Relaxed structures from a DFT study of cyclo[C(CHCH3)CH(O)CHCHCH] adsorbed on Rh(100)

They can include metastable forms and reference structures, such as a clean host or a free molecule. Learned potentials proposed many of the starting structures, and made any amorphous part.

A slab (C7H8ORh80), relaxed in rev-vdW-DF2 with the first 48 atoms held:
96
Lattice="10.7803 0 0 0 10.7803 0 0 0 25" pbc="T T F"
Rh 0 0 6
Rh 2.695 0 6
Rh 5.39 0 6
Rh 8.085 0 6
Rh 0 2.695 6
Rh 2.695 2.695 6
Rh 5.39 2.695 6
Rh 8.085 2.695 6
Rh 0 5.39 6
Rh 2.695 5.39 6
Rh 5.39 5.39 6
Rh 8.085 5.39 6
Rh 0 8.085 6
Rh 2.695 8.085 6
Rh 5.39 8.085 6
Rh 8.085 8.085 6
Rh 1.347 1.347 7.906
Rh 4.043 1.347 7.906
Rh 6.738 1.347 7.906
Rh 9.433 1.347 7.906
Rh 1.347 4.043 7.906
Rh 4.043 4.043 7.906
Rh 6.738 4.043 7.906
Rh 9.433 4.043 7.906
Rh 1.347 6.738 7.906
Rh 4.043 6.738 7.906
Rh 6.738 6.738 7.906
Rh 9.433 6.738 7.906
Rh 1.347 9.433 7.906
Rh 4.043 9.433 7.906
Rh 6.738 9.433 7.906
Rh 9.433 9.433 7.906
Rh 0 0 9.811
Rh 2.695 0 9.811
Rh 5.39 0 9.811
Rh 8.085 0 9.811
Rh 0 2.695 9.811
Rh 2.695 2.695 9.811
Rh 5.39 2.695 9.811
Rh 8.085 2.695 9.811
Rh 0 5.39 9.811
Rh 2.695 5.39 9.811
Rh 5.39 5.39 9.811
Rh 8.085 5.39 9.811
Rh 0 8.085 9.811
Rh 2.695 8.085 9.811
Rh 5.39 8.085 9.811
Rh 8.085 8.085 9.811
Rh 1.344 1.341 11.731
Rh 4.045 1.348 11.723
Rh 6.749 1.34 11.736
Rh 1.351 4.04 11.719
Rh 4.047 4.042 11.714
Rh 6.739 4.043 11.724
Rh 9.434 4.047 11.724
Rh 1.351 6.737 11.729
Rh 4.047 6.735 11.719
Rh 6.742 6.738 11.73
Rh 4.031 9.438 11.724
Rh 6.734 9.431 11.739
Rh 9.436 1.339 11.752
Rh 9.439 6.764 11.762
Rh 1.32 9.431 11.768
Rh 9.425 9.447 11.76
Rh 5.363 0.005 13.54
Rh 0.011 2.711 13.541
Rh 2.704 2.705 13.544
Rh 8.082 2.725 13.543
Rh 0.007 5.372 13.544
Rh 2.706 5.381 13.546
Rh 8.079 5.387 13.549
Rh 2.717 8.071 13.54
Rh 5.379 8.075 13.541
Rh 2.707 0.009 13.556
Rh 5.389 2.699 13.551
Rh 5.392 5.387 13.55
Rh 0.023 8.056 13.61
Rh 8.073 8.099 13.627
Rh 0.038 0.032 13.729
Rh 8.05 0.037 13.677
O 10.719 8.084 15.566
C 8.56 0.227 15.739
C 8.284 8.642 15.663
C 7.607 9.933 15.699
C 9.907 10.44 15.742
C 0.33 0.406 15.842
H 2.487 0.349 16.032
H 0.207 1.494 15.962
H 6.555 10.045 15.971
H 8.341 1.233 16.108
C 9.746 8.94 16.067
H 7.805 7.789 16.165
H 1.674 9.545 16.296
C 1.588 10.629 16.449
H 9.795 8.864 17.182
H 1.603 0.05 17.538

A slab (C7H8ORh80), relaxed in rev-vdW-DF2 with the first 48 atoms held:
96
Lattice="10.7803 0 0 0 10.7803 0 0 0 25" pbc="T T F"
Rh 0 0 6
Rh 2.695 0 6
Rh 5.39 0 6
Rh 8.085 0 6
Rh 0 2.695 6
Rh 2.695 2.695 6
Rh 5.39 2.695 6
Rh 8.085 2.695 6
Rh 0 5.39 6
Rh 2.695 5.39 6
Rh 5.39 5.39 6
Rh 8.085 5.39 6
Rh 0 8.085 6
Rh 2.695 8.085 6
Rh 5.39 8.085 6
Rh 8.085 8.085 6
Rh 1.347 1.347 7.906
Rh 4.043 1.347 7.906
Rh 6.738 1.347 7.906
Rh 9.433 1.347 7.906
Rh 1.347 4.043 7.906
Rh 4.043 4.043 7.906
Rh 6.738 4.043 7.906
Rh 9.433 4.043 7.906
Rh 1.347 6.738 7.906
Rh 4.043 6.738 7.906
Rh 6.738 6.738 7.906
Rh 9.433 6.738 7.906
Rh 1.347 9.433 7.906
Rh 4.043 9.433 7.906
Rh 6.738 9.433 7.906
Rh 9.433 9.433 7.906
Rh 0 0 9.811
Rh 2.695 0 9.811
Rh 5.39 0 9.811
Rh 8.085 0 9.811
Rh 0 2.695 9.811
Rh 2.695 2.695 9.811
Rh 5.39 2.695 9.811
Rh 8.085 2.695 9.811
Rh 0 5.39 9.811
Rh 2.695 5.39 9.811
Rh 5.39 5.39 9.811
Rh 8.085 5.39 9.811
Rh 0 8.085 9.811
Rh 2.695 8.085 9.811
Rh 5.39 8.085 9.811
Rh 8.085 8.085 9.811
Rh 4.047 1.346 11.73
Rh 6.742 1.345 11.72
Rh 9.436 1.347 11.729
Rh 6.729 4.045 11.721
Rh 9.431 4.044 11.738
Rh 4.036 6.731 11.732
Rh 6.74 6.739 11.722
Rh 9.445 6.728 11.737
Rh 1.35 9.434 11.723
Rh 4.045 9.43 11.72
Rh 6.741 9.433 11.714
Rh 9.434 9.433 11.722
Rh 1.355 1.373 11.759
Rh 4.015 4.04 11.769
Rh 1.34 4.059 11.763
Rh 1.352 6.727 11.755
Rh 5.413 2.687 13.545
Rh 8.076 2.684 13.54
Rh 5.404 5.398 13.542
Rh 8.056 5.396 13.541
Rh 5.406 8.09 13.542
Rh 8.086 8.089 13.549
Rh 10.771 8.114 13.541
Rh 2.701 10.763 13.543
Rh 5.4 10.771 13.548
Rh 10.774 10.776 13.547
Rh 2.718 2.666 13.608
Rh 10.765 2.711 13.616
Rh 2.697 8.103 13.552
Rh 8.087 10.777 13.55
Rh 2.743 5.421 13.735
Rh 10.74 5.43 13.691
O 2.616 2.666 15.562
C 0.176 3.258 15.648
C 10.312 4.569 15.705
C 1.838 5.02 15.745
C 0.509 5.622 15.762
C 3.1 5.661 15.86
H 2.513 7.771 15.917
H 9.265 4.702 15.987
H 10.455 2.417 16.148
C 1.641 3.524 16.052
H 3.923 4.983 16.126
H 0.301 6.63 16.129
H 4.261 7.465 16.156
C 3.254 7.072 16.362
H 1.681 3.447 17.168
H 3.096 7.107 17.457

A slab (C7H8ORh80), relaxed in rev-vdW-DF2 with the first 48 atoms held:
96
Lattice="10.7803 0 0 0 10.7803 0 0 0 25" pbc="T T F"
Rh 0 0 6
Rh 2.695 0 6
Rh 5.39 0 6
Rh 8.085 0 6
Rh 0 2.695 6
Rh 2.695 2.695 6
Rh 5.39 2.695 6
Rh 8.085 2.695 6
Rh 0 5.39 6
Rh 2.695 5.39 6
Rh 5.39 5.39 6
Rh 8.085 5.39 6
Rh 0 8.085 6
Rh 2.695 8.085 6
Rh 5.39 8.085 6
Rh 8.085 8.085 6
Rh 1.347 1.347 7.906
Rh 4.043 1.347 7.906
Rh 6.738 1.347 7.906
Rh 9.433 1.347 7.906
Rh 1.347 4.043 7.906
Rh 4.043 4.043 7.906
Rh 6.738 4.043 7.906
Rh 9.433 4.043 7.906
Rh 1.347 6.738 7.906
Rh 4.043 6.738 7.906
Rh 6.738 6.738 7.906
Rh 9.433 6.738 7.906
Rh 1.347 9.433 7.906
Rh 4.043 9.433 7.906
Rh 6.738 9.433 7.906
Rh 9.433 9.433 7.906
Rh 0 0 9.811
Rh 2.695 0 9.811
Rh 5.39 0 9.811
Rh 8.085 0 9.811
Rh 0 2.695 9.811
Rh 2.695 2.695 9.811
Rh 5.39 2.695 9.811
Rh 8.085 2.695 9.811
Rh 0 5.39 9.811
Rh 2.695 5.39 9.811
Rh 5.39 5.39 9.811
Rh 8.085 5.39 9.811
Rh 0 8.085 9.811
Rh 2.695 8.085 9.811
Rh 5.39 8.085 9.811
Rh 8.085 8.085 9.811
Rh 1.346 1.349 11.722
Rh 4.059 1.332 11.745
Rh 6.738 1.329 11.742
Rh 9.432 1.349 11.722
Rh 1.35 4.043 11.716
Rh 4.042 4.042 11.72
Rh 6.736 4.046 11.721
Rh 9.429 4.048 11.727
Rh 1.346 6.741 11.722
Rh 9.436 6.729 11.725
Rh 4.061 6.755 11.741
Rh 1.334 9.437 11.726
Rh 4.041 9.436 11.73
Rh 6.744 9.436 11.736
Rh 6.748 6.761 11.751
Rh 9.419 9.417 11.769
Rh 2.684 0.005 13.541
Rh 0.003 2.708 13.546
Rh 5.389 2.701 13.548
Rh 8.086 2.709 13.537
Rh 0.011 5.38 13.548
Rh 2.689 5.388 13.548
Rh 5.372 5.366 13.546
Rh 2.685 8.08 13.539
Rh 0.028 0.028 13.556
Rh 5.38 0.037 13.641
Rh 2.694 2.7 13.551
Rh 8.089 5.356 13.563
Rh 0.039 8.066 13.566
Rh 5.363 8.066 13.606
Rh 8.074 0.066 13.673
Rh 8.099 8.034 13.719
O 5.594 9.409 15.218
C 9.12 8.861 15.554
C 9.033 10.323 15.579
C 7.652 10.7 15.73
C 7.566 6.919 15.809
C 7.798 8.316 15.769
H 9.872 0.17 15.903
H 6.026 5.372 15.879
H 10.032 8.328 15.862
H 8.46 6.298 15.963
C 6.798 9.46 16
H 7.35 0.87 16.174
H 5.429 7.024 16.222
C 6.284 6.345 16.343
H 6.465 9.451 17.061
H 6.411 6.14 17.424

A slab (C7H8ORh80), relaxed in rev-vdW-DF2 with the first 48 atoms held:
96
Lattice="10.7803 0 0 0 10.7803 0 0 0 25" pbc="T T F"
Rh 0 0 6
Rh 2.695 0 6
Rh 5.39 0 6
Rh 8.085 0 6
Rh 0 2.695 6
Rh 2.695 2.695 6
Rh 5.39 2.695 6
Rh 8.085 2.695 6
Rh 0 5.39 6
Rh 2.695 5.39 6
Rh 5.39 5.39 6
Rh 8.085 5.39 6
Rh 0 8.085 6
Rh 2.695 8.085 6
Rh 5.39 8.085 6
Rh 8.085 8.085 6
Rh 1.347 1.347 7.906
Rh 4.043 1.347 7.906
Rh 6.738 1.347 7.906
Rh 9.433 1.347 7.906
Rh 1.347 4.043 7.906
Rh 4.043 4.043 7.906
Rh 6.738 4.043 7.906
Rh 9.433 4.043 7.906
Rh 1.347 6.738 7.906
Rh 4.043 6.738 7.906
Rh 6.738 6.738 7.906
Rh 9.433 6.738 7.906
Rh 1.347 9.433 7.906
Rh 4.043 9.433 7.906
Rh 6.738 9.433 7.906
Rh 9.433 9.433 7.906
Rh 0 0 9.811
Rh 2.695 0 9.811
Rh 5.39 0 9.811
Rh 8.085 0 9.811
Rh 0 2.695 9.811
Rh 2.695 2.695 9.811
Rh 5.39 2.695 9.811
Rh 8.085 2.695 9.811
Rh 0 5.39 9.811
Rh 2.695 5.39 9.811
Rh 5.39 5.39 9.811
Rh 8.085 5.39 9.811
Rh 0 8.085 9.811
Rh 2.695 8.085 9.811
Rh 5.39 8.085 9.811
Rh 8.085 8.085 9.811
Rh 1.351 1.337 11.733
Rh 4.036 1.346 11.718
Rh 9.428 1.348 11.724
Rh 6.749 1.368 11.72
Rh 1.35 4.049 11.726
Rh 4.047 4.039 11.747
Rh 9.427 4.041 11.723
Rh 6.736 6.719 11.733
Rh 9.433 6.738 11.728
Rh 1.341 9.43 11.73
Rh 4.043 9.419 11.714
Rh 6.751 9.41 11.729
Rh 9.425 9.429 11.727
Rh 6.722 4.029 11.753
Rh 1.372 6.76 11.758
Rh 4.053 6.757 11.764
Rh 5.387 0.005 13.505
Rh 10.768 0.009 13.539
Rh 10.774 8.086 13.549
Rh 2.676 0.048 13.579
Rh 8.121 0.004 13.583
Rh 2.663 2.714 13.552
Rh 8.085 2.7 13.558
Rh 10.769 2.701 13.55
Rh 0 5.388 13.554
Rh 2.695 5.394 13.56
Rh 5.393 5.37 13.568
Rh 8.087 5.374 13.553
Rh 8.116 8.051 13.561
Rh 5.336 2.63 13.689
Rh 5.393 8.044 13.697
Rh 2.699 8.094 13.662
O 2.971 9.636 15.221
C 6.532 10.259 15.386
C 5.209 0.079 15.547
C 6.426 8.8 15.532
H 7.437 0.023 15.722
C 5.064 1.535 15.678
C 5.052 8.454 15.745
H 2.9 1.744 15.905
H 7.267 8.197 15.899
C 4.217 9.72 15.934
H 6.008 2.006 16.006
H 4.75 7.55 16.279
C 3.842 2.069 16.389
H 3.847 3.167 16.43
H 3.937 9.835 17.005
H 3.806 1.692 17.431

A slab (C7H8ORh80), relaxed in rev-vdW-DF2 with the first 48 atoms held:
96
Lattice="10.7803 0 0 0 10.7803 0 0 0 25" pbc="T T F"
Rh 0 0 6
Rh 2.695 0 6
Rh 5.39 0 6
Rh 8.085 0 6
Rh 0 2.695 6
Rh 2.695 2.695 6
Rh 5.39 2.695 6
Rh 8.085 2.695 6
Rh 0 5.39 6
Rh 2.695 5.39 6
Rh 5.39 5.39 6
Rh 8.085 5.39 6
Rh 0 8.085 6
Rh 2.695 8.085 6
Rh 5.39 8.085 6
Rh 8.085 8.085 6
Rh 1.347 1.347 7.906
Rh 4.043 1.347 7.906
Rh 6.738 1.347 7.906
Rh 9.433 1.347 7.906
Rh 1.347 4.043 7.906
Rh 4.043 4.043 7.906
Rh 6.738 4.043 7.906
Rh 9.433 4.043 7.906
Rh 1.347 6.738 7.906
Rh 4.043 6.738 7.906
Rh 6.738 6.738 7.906
Rh 9.433 6.738 7.906
Rh 1.347 9.433 7.906
Rh 4.043 9.433 7.906
Rh 6.738 9.433 7.906
Rh 9.433 9.433 7.906
Rh 0 0 9.811
Rh 2.695 0 9.811
Rh 5.39 0 9.811
Rh 8.085 0 9.811
Rh 0 2.695 9.811
Rh 2.695 2.695 9.811
Rh 5.39 2.695 9.811
Rh 8.085 2.695 9.811
Rh 0 5.39 9.811
Rh 2.695 5.39 9.811
Rh 5.39 5.39 9.811
Rh 8.085 5.39 9.811
Rh 0 8.085 9.811
Rh 2.695 8.085 9.811
Rh 5.39 8.085 9.811
Rh 8.085 8.085 9.811
Rh 6.736 1.351 11.718
Rh 1.349 4.025 11.74
Rh 4.036 4.032 11.726
Rh 6.741 4.047 11.715
Rh 9.446 4.031 11.741
Rh 1.345 6.741 11.723
Rh 4.044 6.739 11.719
Rh 6.735 6.735 11.714
Rh 9.435 6.739 11.723
Rh 4.033 9.44 11.735
Rh 6.732 9.429 11.714
Rh 9.44 9.438 11.73
Rh 1.337 1.339 11.763
Rh 4.026 1.339 11.752
Rh 9.442 1.345 11.753
Rh 1.362 9.443 11.758
Rh 5.408 2.706 13.533
Rh 2.699 5.402 13.54
Rh 5.394 5.392 13.547
Rh 8.081 5.401 13.543
Rh 10.777 5.403 13.544
Rh 2.712 8.045 13.539
Rh 5.398 8.08 13.548
Rh 8.073 8.08 13.542
Rh 5.407 10.772 13.542
Rh 8.04 10.769 13.53
Rh 8.063 2.697 13.553
Rh 2.702 2.803 13.608
Rh 10.765 8.047 13.561
Rh 10.774 2.741 13.689
Rh 10.718 10.768 13.67
Rh 2.714 10.654 13.764
O 2.857 1.466 15.141
C 0.392 9.836 15.629
C 10.322 0.218 15.731
C 0.368 1.414 15.701
C 1.793 10.243 15.675
C 10.705 2.769 15.828
H 8.53 2.509 15.919
H 0.054 8.826 15.893
H 9.276 0.196 16.042
C 1.81 0.961 15.974
H 0.714 3.472 16.128
H 2.519 9.602 16.19
H 9.108 4.159 16.274
C 9.345 3.093 16.399
H 2.059 1.217 17.026
H 9.312 2.856 17.48
